Simulation summary

SevenNet-0 (machine-learned potential) run on orthorhombic TbYCuInC in Pmmm, no. 47, 3 + 3 superlattice finished: heat of formation = -0.28 eV/atom